{"formula": "ZrTaC2", "sg": "R-3m", "xc": "PBEsol", "heat of formation [eV atom⁻¹]": -0.85}
{"formula": "LaIr3Si2", "sg": "P6/mmm", "xc": "r²SCAN", "heat of formation [eV atom⁻¹]": -1.01}
{"formula": "Cs3BiSbI9", "sg": "P3m1", "xc": "PBE", "heat of formation [eV atom⁻¹]": -1.07}
{"formula": "Cd2Cl3Br", "sg": "P3m1", "xc": "PET-MAD-S 1.6+D3(BJ) (machine-learned potential)", "heat of formation [eV atom⁻¹]": -1.37}